DFT results

- NaMn6(P3O10)(P2O7)2 (P21/m): r2SCAN+U hole mass (at 8° from c) 1.9 m_e, hole mass (at 8° from the normal to the bc plane) 7.9 m_e
- Ba6Sr2RhPd (Fm-3m, #225): r2SCAN meta-GGA elastic constant (C11) 27.3 GPa, elastic constant (C12) 8.7 GPa, elastic constant (C44) 9.3 GPa
- CoP2O7 (P-1, #2): HSE06 hybrid DFT sizes of the largest moments within atomic spheres (Co) 3.15 μB, sizes of the largest moments within atomic spheres (O) 0.25 μB
- PrCoGe (P4/nmm, #129): r2SCAN meta-GGA mean Bader charge (Pr) 1.34 e, mean Bader charge (Co) -0.28 e, mean Bader charge (Ge) -1.06 e
- Pb3V4O3F19 (Cc): r2SCAN+U energy above hull 0.0 meV/atom, density 5.08 g/cm³, formation energy with spin-orbit coupling -2.734 eV/atom
- TlInHfBr6 (P-31c, #163): r2SCAN+rVV10 mean Bader basin volume (Tl) 33.6 Å³, mean Bader basin volume (In) 31.9 Å³, mean Bader basin volume (Hf) 12.6 Å³, mean Bader basin volume (Br) 39.6 Å³
- RaPuF6 (R-3m): r2SCAN+U net magnetic moment 0.50 μB per atom
- Bi5CoFe4O15 (P1, #1): r2SCAN+U hole mass (at 31° from the normal to the bc plane) 1.1 m_e, hole mass (at 26° from [1−11]) 1.4 m_e, hole mass (at 27° from [011]) 7.4 m_e
- MgPuCl6 (C2/m, #12): r2SCAN+rVV10 hole mass within layers 1.9 m_e, hole density of states mass 1.4 m_e, effective density of valence states at 300 K 4.3e+19 per cm³, distance to the next valence band of its spin 0.23 eV, distance to the valence top of the other spin 0.46 eV
- Ca3Al2(SeO3)6 (R-3c, #167): r2SCAN shifted to the HSE06 gap onset of direct absorption at 1 per μm 5.58 eV, calculated onset above band gap 0.25 eV, onset of direct absorption at 10 per μm 5.92 eV, direct absorption at 589 nm 0.00 per μm, efficiency of an ideal solar cell 0.5 μm thick by direct absorption 0.0 %
- InCrF6 (R-3): r2SCAN+U shifted to the HSE06 gap refractive index at long wavelengths 1.52, electronic permittivity 2.31, refractive index at 589 nm 1.53, birefringence at long wavelengths 0.006, birefringence at 589 nm 0.006, Abbe number 65
- BaSrOSe (Pca21, #29): r2SCAN+rVV10 hole mass (along c) 0.34 m_e, hole mass (along a) 1.6 m_e
- ordered Cs1.5Rb1.5Bi (P3m1, #156): r2SCAN+rVV10 nearest neighbours (Rb–Bi) 3.73 Å, nearest neighbours (Cs–Cs) 3.89 Å, nearest neighbours (Cs–Rb) 3.92 Å
- CuNbO3 (Pnma, #62): r2SCAN meta-GGA mean Bader basin volume (Cu) 11.7 Å³, mean Bader basin volume (Nb) 9.1 Å³, mean Bader basin volume (O) 11.8 Å³
- natroxalate (Na2C2O4): r2SCAN+SOC valence spin splitting 0.00 meV, valence spin splitting coefficient α 0.00 eV Å, conduction spin splitting 0.00 meV, conduction spin splitting coefficient α 0.00 eV Å
- SrRhAs2 (Cmcm, #63): r2SCAN meta-GGA elastic constant (C44) 16.9 GPa, elastic constant (C55) 24.1 GPa, elastic constant (C66) 40.9 GPa